DFT results

Q: What does r2SCAN+rVV10 give for a-C:H (42 at.% H, 1.477 g/cm3) (remark: a learned potential made the glass)?
A: The modulus of elasticity in tension is 56.3 GPa, the average coordination number is 3.23, the mean bond length ⟨d⟩ is 1.432 Å, the energy of formation is 0.110 eV per atom and the P is 0.94 GPa.

Q: What does r2SCAN+rVV10 give for a-Si0.365C0.635:H (26 at.% H, 1.965 g/cm3) (remark: a learned potential made the glass)?
A: The modulus of elasticity in tension is 121 GPa, the mean bond length ⟨d⟩ is 1.840 Å, the energy of formation is 0.184 eV per atom and the P is -2.9 GPa.

Task: estimate the r2SCAN+rVV10 result for a-SiCN (atomic ratio Si:C:N = 49:40:11, 2.800 g/cm3) (remark: a learned potential made the glass).
Answer: modulus of elasticity in tension 280 GPa, mean bond length ⟨d⟩ 1.898 Å, energy of formation -0.0677 eV per atom and P -8.7 GPa

Q: What does r2SCAN+rVV10 give for a-SiC (atomic ratio Si:C = 58:42, 2.481 g/cm3) (remark: a learned potential made the glass)?
A: The modulus of elasticity in tension is 194 GPa, the mean bond length ⟨d⟩ is 2.005 Å, the energy of formation is 0.272 eV per atom and the P is -8.6 GPa.

Q: What does r2SCAN+rVV10 give for amorphous Si38H33N29 at 2.060 g/cm³ (remark: a learned potential made the glass)?
A: The modulus of elasticity in tension is 75.6 GPa, the mean bond length ⟨d⟩ is 1.847 Å, the energy of formation is -0.510 eV per atom and the P is -0.25 GPa.

Q: What does r2SCAN+rVV10 give for a-Si:H (22 at.% H, 2.140 g/cm3) (remark: a learned potential made the glass)?
A: The modulus of elasticity in tension is 89.8 GPa, the average coordination number is 4.00, the mean bond length ⟨d⟩ is 2.338 Å, the energy of formation is 0.221 eV per atom and the P is 2.1 GPa.

Q: What does r2SCAN+rVV10 give for amorphous C50Si33N17 at 2.460 g/cm³ (remark: a learned potential made the glass)?
A: The modulus of elasticity in tension is 193 GPa, the average coordination number is 3.36, the mean bond length ⟨d⟩ is 1.745 Å, the energy of formation is 0.111 eV per atom and the P is -3.8 GPa.

Q: What does r2SCAN+rVV10 give for a-C:H (46 at.% H, 2.065 g/cm3) (remark: a learned potential made the glass)?
A: The modulus of elasticity in tension is 201 GPa, the average coordination number is 3.59, the mean bond length ⟨d⟩ is 1.497 Å, the energy of formation is 0.155 eV per atom and the P is 17 GPa.

Task: estimate the r2SCAN+rVV10 result for a-BN (atomic ratio B:N = 70:30, 3.190 g/cm3) (remark: a learned potential made the glass).
Answer: modulus of elasticity in tension 633 GPa, average coordination number 4.72, mean bond length ⟨d⟩ 1.640 Å, energy of formation -0.329 eV per atom and P 27 GPa

Q: What does r2SCAN+rVV10 give for amorphous Si87N7C6 at 2.336 g/cm³ (remark: a learned potential made the glass)?
A: The modulus of elasticity in tension is 125 GPa, the mean bond length ⟨d⟩ is 2.260 Å, the energy of formation is 0.170 eV per atom and the P is -2.4 GPa.

Q: What does r2SCAN+rVV10 give for a-Si0.8B0.2:H (10 at.% H, 2.249 g/cm3) (remark: a learned potential made the glass)?
A: The modulus of elasticity in tension is 110 GPa, the average coordination number is 4.23, the mean bond length ⟨d⟩ is 2.226 Å, the energy of formation is 0.279 eV per atom and the P is 0.014 GPa.

Task: estimate the r2SCAN+rVV10 result for amorphous C69H31 at 1.988 g/cm³ (remark: a learned potential made the glass).
Answer: modulus of elasticity in tension 166 GPa, average coordination number 3.23, mean bond length ⟨d⟩ 1.437 Å, energy of formation 0.235 eV per atom and P 7.1 GPa

Q: What does r2SCAN+rVV10 give for amorphous Si52C26N22 at 2.328 g/cm³ (remark: a learned potential made the glass)?
A: The modulus of elasticity in tension is 159 GPa, the mean bond length ⟨d⟩ is 1.902 Å, the energy of formation is -0.129 eV per atom and the P is -6.4 GPa.

Task: estimate the r2SCAN+rVV10 result for amorphous B41C25N25H9 at 2.313 g/cm³ (remark: a learned potential made the glass).
Answer: modulus of elasticity in tension 234 GPa, average coordination number 3.35, mean bond length ⟨d⟩ 1.515 Å, energy of formation -0.284 eV per atom and P 3.6 GPa

Q: What does r2SCAN+rVV10 give for a-Si–C–O–H (44 at.% Si, 19 at.% C, 7 at.% O and 30 at.% H, 2.209 g/cm3) (remark: a learned potential made the glass)?
A: The modulus of elasticity in tension is 100 GPa, the average coordination number is 3.83, the mean bond length ⟨d⟩ is 1.997 Å, the energy of formation is -0.203 eV per atom and the P is 0.31 GPa.

Task: estimate the r2SCAN+rVV10 result for a-B0.542C0.458:H (17 at.% H, 2.522 g/cm3) (remark: a learned potential made the glass).
Answer: modulus of elasticity in tension 370 GPa, average coordination number 4.53, mean bond length ⟨d⟩ 1.642 Å, energy of formation 0.321 eV per atom and P 15 GPa

Task: estimate the r2SCAN+rVV10 result for a-B–C (44 at.% B and 56 at.% C, 2.471 g/cm3) (remark: a learned potential made the glass).
Answer: modulus of elasticity in tension 329 GPa, average coordination number 3.81, mean bond length ⟨d⟩ 1.598 Å, energy of formation 0.400 eV per atom and P -0.32 GPa

Task: estimate the r2SCAN+rVV10 result for amorphous C72H17Si11 at 2.152 g/cm³ (remark: a learned potential made the glass).
Answer: modulus of elasticity in tension 178 GPa, average coordination number 3.33, mean bond length ⟨d⟩ 1.593 Å, energy of formation 0.384 eV per atom and P 1.6 GPa

Task: estimate the r2SCAN+rVV10 result for a-SiN (atomic ratio Si:N = 48:52, 2.834 g/cm3) (remark: a learned potential made the glass).
Answer: modulus of elasticity in tension 233 GPa, mean bond length ⟨d⟩ 1.819 Å, energy of formation -0.909 eV per atom and P -5.5 GPa

Q: What does r2SCAN+rVV10 give for amorphous Si58H42 at 2.090 g/cm³ (remark: a learned potential made the glass)?
A: The modulus of elasticity in tension is 73.0 GPa, the average coordination number is 4.01, the mean bond length ⟨d⟩ is 2.314 Å, the energy of formation is 0.210 eV per atom and the P is 6.0 GPa.

Q: What does r2SCAN+rVV10 give for a-SiCN (atomic ratio Si:C:N = 54:6:40, 2.548 g/cm3) (remark: a learned potential made the glass)?
A: The modulus of elasticity in tension is 182 GPa, the mean bond length ⟨d⟩ is 1.905 Å, the energy of formation is -0.591 eV per atom and the P is -6.2 GPa.

Task: estimate the r2SCAN+rVV10 result for amorphous Si83N10H7 at 2.191 g/cm³ (remark: a learned potential made the glass).
Answer: modulus of elasticity in tension 103 GPa, mean bond length ⟨d⟩ 2.284 Å, energy of formation 0.110 eV per atom and P -3.0 GPa

Task: estimate the r2SCAN+rVV10 result for a-Si0.881N0.119:H (41 at.% H, 1.725 g/cm3) (remark: a learned potential made the glass).
Answer: modulus of elasticity in tension 43.3 GPa, average coordination number 3.87, mean bond length ⟨d⟩ 2.256 Å, energy of formation 0.0339 eV per atom and P -0.14 GPa

Task: estimate the r2SCAN+rVV10 result for amorphous Si53N39O8 at 2.788 g/cm³ (remark: a learned potential made the glass).
Answer: modulus of elasticity in tension 203 GPa, average coordination number 3.46, mean bond length ⟨d⟩ 1.880 Å, energy of formation -0.980 eV per atom and P -1.8 GPa

Task: estimate the r2SCAN+rVV10 result for a-Si:H (12 at.% H, 2.144 g/cm3) (remark: a learned potential made the glass).
Answer: modulus of elasticity in tension 101 GPa, mean bond length ⟨d⟩ 2.364 Å, energy of formation 0.243 eV per atom and P -0.88 GPa

Q: What does r2SCAN+rVV10 give for a-Si0.065C0.935:H (8 at.% H, 2.314 g/cm3) (remark: a learned potential made the glass)?
A: The modulus of elasticity in tension is 253 GPa, the average coordination number is 3.22, the mean bond length ⟨d⟩ is 1.518 Å, the energy of formation is 0.492 eV per atom and the P is 0.53 GPa.

Task: estimate the r2SCAN+rVV10 result for a-Si0.821B0.075N0.104:H (33 at.% H, 2.171 g/cm3) (remark: a learned potential made the glass).
Answer: modulus of elasticity in tension 88.5 GPa, average coordination number 3.96, mean bond length ⟨d⟩ 2.197 Å, energy of formation 0.0698 eV per atom and P 3.8 GPa

Q: What does r2SCAN+rVV10 give for a-B0.197C0.803:H (24 at.% H, 2.814 g/cm3) (remark: a learned potential made the glass)?
A: The modulus of elasticity in tension is 529 GPa, the average coordination number is 3.94, the mean bond length ⟨d⟩ is 1.539 Å, the energy of formation is 0.409 eV per atom and the P is 32 GPa.

Task: estimate the r2SCAN+rVV10 result for a-SiB (atomic ratio Si:B = 42:58, 2.137 g/cm3) (remark: a learned potential made the glass).
Answer: modulus of elasticity in tension 146 GPa, average coordination number 4.95, mean bond length ⟨d⟩ 1.996 Å, energy of formation 0.326 eV per atom and P -4.5 GPa

Q: What does r2SCAN+rVV10 give for a-Si0.484B0.312N0.204:H (7 at.% H, 2.427 g/cm3) (remark: a learned potential made the glass)?
A: The modulus of elasticity in tension is 154 GPa, the average coordination number is 4.03, the mean bond length ⟨d⟩ is 1.957 Å, the energy of formation is -0.134 eV per atom and the P is 1.3 GPa.

Q: What does r2SCAN+rVV10 give for a-Si0.526C0.474:H (24 at.% H, 2.502 g/cm3) (remark: a learned potential made the glass)?
A: The modulus of elasticity in tension is 208 GPa, the mean bond length ⟨d⟩ is 1.914 Å, the energy of formation is 0.0656 eV per atom and the P is -2.5 GPa.

Q: What does r2SCAN+rVV10 give for amorphous Si57H26N17 at 2.455 g/cm³ (remark: a learned potential made the glass)?
A: The modulus of elasticity in tension is 119 GPa, the average coordination number is 3.79, the mean bond length ⟨d⟩ is 2.092 Å, the energy of formation is -0.128 eV per atom and the P is 5.6 GPa.